Pt2Sn3 [P63/mmc], Ru substituting for Sn (10-fold site), 5.56% Ru
functional: HSE06 hybrid DFT
density of states within about 0.4 eV of the Fermi energy: 0.297 states/eV per atom

AgAl7 [P4/mmm], neutral Al interstitial, 32-atom cell
functional: r2SCAN meta-GGA
largest displacement of a host atom: 2.214 Å

RbLuO2 [P63/mmc]
functional: DFT (PBEsol)
C33: 172.7 GPa
C44: 33.92 GPa
Poisson's ratio (Hill): 0.255
longitudinal wave speed cL in a polycrystal: 4.642 km s⁻¹
polycrystalline transverse sound velocity: 2.664 km s⁻¹
Debye temperature from elastic constants: 350.3 K

La4 O12 Zr3 [R-3], neutral La-on-Zr antisite defect (site 2 of 2), 38-atom supercell
functional: PBE0
calculated maximum bandgap in the neighbourhood of the Fermi energy: 4.284 eV
calculated energy separation between the highest filled and lowest empty states: 0.000 eV
total spin moment per cell: 1 Bohr magnetons
highest spin moment of any atom: 0.278 Bohr magnetons

C7 Hf4 Zr3 [R3m], neutral C vacancy (site 1 of 7), 42-atom supercell, referenced to the pure elements
functional: r2SCAN meta-GGA
energy of formation: 1.33 eV

Hg1 Mg1 S2, (010) film, film thickness ~9 Å, plane indexed on the ordered lattice, Cd replacing the outermost Hg atoms
functional: DFT-LDA
electron affinity: 4.62 eV

Hf2 Mo1 N2 Ti1 [Amm2]
functional: r2SCAN+SOC
density of states within about 0.4 eV of the Fermi energy: 0.497 states/eV per atom

Sc2Cu3Ga [R-3m], Li substituting for Ga, 1 in 4
functional: DFT (PBEsol)
density of states within about 0.4 eV of the Fermi energy: 0.830 states/eV per atom

Fe5 Sc1 Ta4 (101) [P4/mmm], t_film = 8.9 Å
functional: r2SCAN meta-GGA
remark: doubtful
surface energy per unit area: 2.78 J/m2

wurtzite MgTe [P63mc], V substituting for Mg, 1 in 18
functional: M08-HX
total spin moment per cell: 3 Bohr magnetons
highest spin moment of any atom: 2.658 Bohr magnetons

AlB2-type yttrium diboride (10-11), t_film = 11.4 Å
functional: HSE06 hybrid DFT
work function Φ: 3.19 eV

ReO3-type titanium trifluoride, Hf on the Ti site, site fraction 1/8
functional: BLYP
density of states within about 0.4 eV of the Fermi energy: 0.519 states/eV per atom
spin polarisation in the vicinity of the Fermi level: 97.20 %
total spin moment per cell: 7.993 Bohr magnetons
highest spin moment of any atom: 1.065 Bohr magnetons

Ce2 Fe3 Ge9 La1 [Fmm2]
functional: DFT (PBEsol)
volume per atom: 17.9 Å^3/atom

Hf2MoPtSi2 [Pmn21], Zr substituting for Hf (9-fold site), 1 in 8
functional: r2SCAN+D3(BJ)-ATM
substitution energy E_sub: -0.19 eV

L12 NbRu3 [Pm-3m], Sc on the Nb site, site fraction 1/8
functional: AM05
density of states within about 0.4 eV of the Fermi energy: 1.173 states/eV per atom

Ge1 Si1 Ti1 [Fdd2]
functional: r2SCAN meta-GGA
crystallographic density Dx: 5.518 g/cm³
mean nearest-neighbour (NN) spacing: 2.577 Å
length of lattice vector a: 4.910 Å
unit cell dimension b: 8.635 Å
unit-cell parameter c: 8.436 Å
average distance d_avg from Si to the 10 nearest atoms: 2.725 Å

Co1 Ga2 (010) [Cmcm], t_film = 12.6 Å
functional: MS-PBEl
work function Φ: 3.90 eV

GaAlBAs3 [Cm]
functional: sX-LDA
calculated Eg: 1.05 eV

CuAg3Pb2Te6 [P1]
functional: AM05
remark: doubtful: it includes the strain energy of another functional's geometry
formation energy: 0.08 eV atom⁻¹

P1 S1 Zr1 [C2/m], Te on the S site, site fraction 1/10
functional: LAK
remark: doubtful: it includes the strain energy of another functional's geometry
substitution energy E_sub: 2.45 eV

InSn2Te3 [P-3m1], (11-20) surface, 4.4 Å film
functional: HSE06 hybrid DFT
density of states within about 0.2 eV of the Fermi energy: 0.339 states/eV per atom

Mn1 Se4 Si1 Tl2 [I-42m], neutral Tl-on-Si antisite defect, 32-atom supercell, referenced to the pure elements
functional: HSE06 hybrid DFT
remark: not the ground state; doubtful: it includes the strain energy of another functional's geometry
energy of formation: 2.37 eV

F6 Ni1 Pd1 (11-20) [R-3], t_film = 7.4 Å
functional: r2SCAN meta-GGA
VBM depth below vacuum: 8.70 eV

Ag1 Ga1 P2 Se6 [C2]
functional: rev-vdW-DF2
formation energy: -0.18 eV atom⁻¹

LaAuN [P4/nmm], neutral N vacancy, 24-atom cell, from the pure elements
functional: MS0
remark: doubtful: it includes the strain energy of another functional's geometry
energy of formation: 0.51 eV

Ag1 Bi1 Sn1 (11-20) [R-3m], t_film = 6.7 Å
functional: HSE06 hybrid DFT
calculated Eg: 0.00 eV

Ca2 Ga1 Zn7 [P-4m2], Au on the Zn site (site 2 of 5), Au doping level: 7.14%
functional: r2SCAN meta-GGA
remark: doubtful: differences from other cells or methods may come from unequal k-meshes, smearings or other settings
length of lattice vector a: 4.180 Å
unit-cell parameter c: 10.71 Å
average distance from the dopant site to its 4 nearest neighbors: 2.586 Å

Al2 In1 N4 Sc1 [Pmm2]
functional: r2SCAN meta-GGA
length of lattice vector a: 3.021 Å
unit cell dimension b: 4.406 Å
unit-cell parameter c: 6.122 Å

ilmenite FeTiO3 [R-3]
functional: DFT (PBEsol)
formation energy: -2.25 eV atom⁻¹
lab value: formation enthalpy = -1233.3 kJ/mol, or -2.5564 eV/atom (ilmenite, 298 K)

Li2BaSiSTe2Se [Cm]
functional: DFT (PBEsol)
harmonic mean of the directional hole effective masses: 0.658 m₀
Hill-averaged shear modulus GH: 14.38 GPa
E_VRH: 37.18 GPa
highest zone-center phonon frequency of the computed cell: 491.8 1/cm
formation energy referenced to the Cm phases of Li2BaSiSSe3 and Li2BaSiSTe3: 2.661 meV per atom
Poisson's ratio (Hill): 0.293

Bi12S23I [Cm]
functional: r2SCAN+D4
calculated maximum bandgap in the neighbourhood of the Fermi energy: 0.790 eV
calculated energy separation between the highest filled and lowest empty states: 0.790 eV

ZrS2I2 [P-1], sheet, 2 layers
functional: HISS
VBM depth below vacuum: 6.95 eV